Simulation summary

DD-r²SCANH with spin-orbit coupling gives triclinic TiSnF6 [P1] a theoretical E_gap of 6.04 eV. HSE06 gives tetragonal SrGe2As2 [P4_2mc] a theoretical E_gap of 0.53 eV. r²SCAN+rVV10 predicts that monoclinic PtSnS4 [P2/m] has a theoretical E_gap of 1.22 eV. r²SCANh predicts that orthorhombic KCuS2 [Cmcm] has a theoretical E_gap of 1.56 eV.